crystal; symmetry; functional; minimum optical phonon frequency ω_min at the Γ point (imaginary modes negative) [cm⁻¹]
Ge3Si6C; Cm; GFN1-xTB (tight binding); 55.29